Calculated properties

## Mg2Ni6C (Fm-3m)
r²SCAN results
states at the Fermi level per eV per atom of its element (Ni 3d): 0.088
states at the Fermi level per eV per atom of its element (C 2p): 0.064

## BiMnO3 (Cc)
r2SCAN+U results
states at the Fermi level per eV per atom of its element (Bi 6s): 0.002
states at the Fermi level per eV per atom of its element (Bi 6p): 0.006
states at the Fermi level per eV per atom of its element (Mn 3d): 0.17
states at the Fermi level per eV per atom of its element (O 2p): 0.054

## Mg2CoRh9 (P4/mmm)
r²SCAN results
states at the Fermi level per eV per atom of its element (Co 3d): 1.22
states at the Fermi level per eV per atom of its element (Rh 4d): 0.94

## Sc2Pt4GaAl (P-3m1)
r²SCAN results
states at the Fermi level per eV per atom of its element (Sc 3d): 0.78
states at the Fermi level per eV per atom of its element (Pt 5d): 0.21
states at the Fermi level per eV per atom of its element (Ga 4s): 0.039
states at the Fermi level per eV per atom of its element (Ga 4p): 0.81
states at the Fermi level per eV per atom of its element (Al 3p): 0.87

## SrLa2Se3 (P-3m1)
r2SCAN+rVV10 results
states at the Fermi level per eV per atom of its element (Sr 4d): 0.25
states at the Fermi level per eV per atom of its element (La 5d): 0.74
states at the Fermi level per eV per atom of its element (La 4f): 0.18
states at the Fermi level per eV per atom of its element (Se 4p): 0.040

## Y4PdPt5 (C2/m)
r²SCAN results
states at the Fermi level per eV per atom of its element (Y 4d): 0.58
states at the Fermi level per eV per atom of its element (Pd 4d): 0.28
states at the Fermi level per eV per atom of its element (Pt 5d): 0.17

## HfPd12Au6 (R-3)
r²SCAN results
states at the Fermi level per eV per atom of its element (Hf 5d): 0.17
states at the Fermi level per eV per atom of its element (Pd 4d): 0.43
states at the Fermi level per eV per atom of its element (Au 5d): 0.11

## Ba2Ag3In6 (P-62m)
r²SCAN results
states at the Fermi level per eV per atom of its element (Ba 5d): 0.43
states at the Fermi level per eV per atom of its element (Ag 4d): 0.044
states at the Fermi level per eV per atom of its element (In 5s): 0.052
states at the Fermi level per eV per atom of its element (In 5p): 0.46

## WCr (Pm-3m)
r²SCAN results
states at the Fermi level per eV per atom of its element (W 5d): 0.18
states at the Fermi level per eV per atom of its element (Cr 3d): 0.63

## Mg3Au4Ga2 (C2/m)
r²SCAN results
states at the Fermi level per eV per atom of its element (Au 5d): 0.059
states at the Fermi level per eV per atom of its element (Ga 4s): 0.084
states at the Fermi level per eV per atom of its element (Ga 4p): 0.43

## ThNi (Pnma)
r²SCAN results
states at the Fermi level per eV per atom of its element (Th 6d): 0.82
states at the Fermi level per eV per atom of its element (Th 5f): 0.24
states at the Fermi level per eV per atom of its element (Ni 3d): 0.31

## V6GaSn (Pm-3)
r²SCAN results
states at the Fermi level per eV per atom of its element (V 3d): 0.93
states at the Fermi level per eV per atom of its element (Ga 4s): 0.020
states at the Fermi level per eV per atom of its element (Ga 4p): 0.27
states at the Fermi level per eV per atom of its element (Sn 5s): 0.022
states at the Fermi level per eV per atom of its element (Sn 5p): 0.18

## Y2WMoC3 (Cm)
r²SCAN results
states at the Fermi level per eV per atom of its element (Y 4d): 0.41
states at the Fermi level per eV per atom of its element (W 5d): 0.53
states at the Fermi level per eV per atom of its element (Mo 4d): 0.79
states at the Fermi level per eV per atom of its element (C 2p): 0.12

## Ta2NbSe4S2 (P3m1)
r2SCAN+rVV10 results
states at the Fermi level per eV per atom of its element (Ta 5d): 0.79
states at the Fermi level per eV per atom of its element (Nb 4d): 1.53
states at the Fermi level per eV per atom of its element (Se 4p): 0.13
states at the Fermi level per eV per atom of its element (S 3p): 0.16

## NiRh3Ir3 (P63/m)
r²SCAN results
states at the Fermi level per eV per atom of its element (Ni 3d): 1.32
states at the Fermi level per eV per atom of its element (Rh 4d): 1.27
states at the Fermi level per eV per atom of its element (Ir 5d): 1.15

## Zr4IrGa (P4/mcc)
r²SCAN results
states at the Fermi level per eV per atom of its element (Zr 4d): 1.23
states at the Fermi level per eV per atom of its element (Ir 5d): 0.42
states at the Fermi level per eV per atom of its element (Ga 4s): 0.028
states at the Fermi level per eV per atom of its element (Ga 4p): 0.47

## Y3Mg3CuZnAl (P-6)
r²SCAN results
states at the Fermi level per eV per atom of its element (Y 4d): 1.12
states at the Fermi level per eV per atom of its element (Cu 3d): 0.042
states at the Fermi level per eV per atom of its element (Zn 3d): 0.012
states at the Fermi level per eV per atom of its element (Al 3p): 0.48

## CoNiZnSn (F-43m)
r²SCAN results
states at the Fermi level per eV per atom of its element (Co 3d): 0.38
states at the Fermi level per eV per atom of its element (Ni 3d): 0.21
states at the Fermi level per eV per atom of its element (Zn 3d): 0.009
states at the Fermi level per eV per atom of its element (Sn 5s): 0.030
states at the Fermi level per eV per atom of its element (Sn 5p): 0.22

## Sc12Ni6Bi (Im-3)
r²SCAN results
states at the Fermi level per eV per atom of its element (Sc 3d): 1.15
states at the Fermi level per eV per atom of its element (Ni 3d): 0.47
states at the Fermi level per eV per atom of its element (Bi 6s): 0.014
states at the Fermi level per eV per atom of its element (Bi 6p): 0.19

## Ni3CuGa2 (P-3m1)
r²SCAN results
states at the Fermi level per eV per atom of its element (Ni 3d): 0.65
states at the Fermi level per eV per atom of its element (Cu 3d): 0.13
states at the Fermi level per eV per atom of its element (Ga 4s): 0.049
states at the Fermi level per eV per atom of its element (Ga 4p): 0.31

## Sc4Au5In (P4/mmm)
r²SCAN results
states at the Fermi level per eV per atom of its element (Sc 3d): 0.79
states at the Fermi level per eV per atom of its element (Au 5d): 0.088
states at the Fermi level per eV per atom of its element (In 5s): 0.10
states at the Fermi level per eV per atom of its element (In 5p): 0.39

## Bi6VO12 (R-3)
r²SCAN results
states at the Fermi level per eV per atom of its element (Bi 6s): 0.24
states at the Fermi level per eV per atom of its element (Bi 6p): 0.077
states at the Fermi level per eV per atom of its element (V 3d): 0.11
states at the Fermi level per eV per atom of its element (O 2p): 0.51

## Y3Mg2Cu7 (R-3m)
r²SCAN results
states at the Fermi level per eV per atom of its element (Y 4d): 1.24
states at the Fermi level per eV per atom of its element (Cu 3d): 0.12

## Hf3Ni2Zn3 (P-62m)
r²SCAN results
states at the Fermi level per eV per atom of its element (Hf 5d): 1.17
states at the Fermi level per eV per atom of its element (Ni 3d): 0.42
states at the Fermi level per eV per atom of its element (Zn 3d): 0.020